Computed values

Crystal & Symmetry & Method & Result \\
\hline
MgFeV(P2O7)2 & #1 & r2SCAN+U & effective valence band density of states (300 K) 9.2e+20 cm⁻³; VB1–VB2 splitting in the spin channel of the VBM 0.03 eV; depth of the opposite-spin valence-band top below the VBM 1.65 eV \\
Sc2CoGaC & #123 & r2SCAN & volume per atom 15.2 Å^3/atom \\
Sc2FeAl8 & #123 & r2SCAN & Sc 3d PDOS at EF (states/eV/Sc atom) 0.46; Fe 3d PDOS at EF (states/eV/Fe atom) 0.72; Al 3p PDOS at EF (states/eV/Al atom) 0.16 \\
La3Au8Ga3 & #12 & r2SCAN & La 5d PDOS at EF (states/eV/La atom) 0.76; La 4f PDOS at EF (states/eV/La atom) 0.098; Au 5d PDOS at EF (states/eV/Au atom) 0.092; Ga 4s PDOS at EF (states/eV/Ga atom) 0.059; Ga 4p PDOS at EF (states/eV/Ga atom) 0.59 \\
Cs2Pu2HfSe6 & C2/m & r2SCAN+rVV10 & net magnetic moment μ 0.91 Bohr magnetons per atom \\
Ba5Nb2O9(O2) & #15 & r2SCAN & single-crystal elastic constant C11 121 GPa; single-crystal elastic constant C12 57.3 GPa; single-crystal elastic constant C13 55.1 GPa; single-crystal elastic constant C22 118 GPa; single-crystal elastic constant C23 54.8 GPa; single-crystal elastic constant C33 198 GPa \\
Li2ThTe3 & #12 & HSE06 & computed band gap Eg 1.85 eV \\
BiF5 & I4/m & r2SCAN+rVV10 & CBM effective mass 0.96 m0 \\
RaTeF & #12 & r2SCAN+rVV10 & radium electric field gradient (Vzz) 17.1 ×10²¹ V/m²; (Vxx − Vyy)/Vzz at the Ra site 0.73; tellurium electric field gradient (Vzz) 85.5 ×10²¹ V/m²; (Vxx − Vyy)/Vzz at the Te site 0.11; fluorine electric field gradient (Vzz) -0.92 ×10²¹ V/m²; (Vxx − Vyy)/Vzz at the F site 0.30 \\
elemental gallium (Ga) & #2 & r2SCAN & reflectivity at 450 nm 87 %; reflectivity at 550 nm 85 %; reflectivity at 633 nm 83 %; reflectivity at 650 nm 82 % \\
AgCoF3 & #2 & r2SCAN+U & mean combined spin moment of each Co atom and the polarization it induces 3 μB \\
Na2AgPaS4 & #10 & r2SCAN & S 3p-band center vs. VBM (occupied states) -2.70 eV \\
Ra3USe7 & #44 & r2SCAN+rVV10 & absolute value of the spin moment μS at the U site (SOC included) 1.86 μB \\
Ca3Ir2C & #15 & r2SCAN & shortest Ir–C distance 1.88 angstrom; shortest Ca–C distance 2.67 angstrom \\
Y3CF3 & #148 & r2SCAN & intraband plasma frequency 1.98 eV; RMS Fermi velocity 2.28 ×10⁵ m/s; λ × ρ0 31.8 ×10⁻¹⁶ Ω m²; smallest principal plasma frequency 1.26 eV; maximum plasma frequency 2.25 eV; ρ0λ along the best axis 25.2 ×10⁻¹⁶ Ω m² \\
SrRh3Al2 & #191 & r2SCAN & ρ × λ (worst axis) 25.4 ×10⁻¹⁶ Ω m² \\